{"compound": "C1 Hf2 N1", "space_group": "I41/amd, No. 141", "method": "r2SCAN+D3(BJ)-ATM", "DOS within ~0.2 eV of E_F [states/eV per atom]": 0.198}
{"compound": "rhombohedral Ni3Se2", "space_group": "R32, No. 155", "system": "(0001)-oriented surface, thickness t = 14.2 Å", "method": "DFT (r2SCAN)", "surface energy σ [J/m2]": 1.3}
{"compound": "C3 Nb1 Ta2 Ti1", "space_group": "R3m, No. 160", "method": "DFT (r2SCAN)", "unit-cell parameter a [angstrom]": 3.122, "cell length c [angstrom]": 30.38}
{"compound": "Ge6 S2 Se3 Sn4 Te5", "space_group": "Pm, No. 6", "method": "DFT (r2SCAN)", "remark": "doubtful: it includes the strain energy of another functional's geometry", "mixing energy relative to Sn2Ge3SSe4 and Sn2Ge3STe4 in the R3m structure [meV/atom]": 10.12}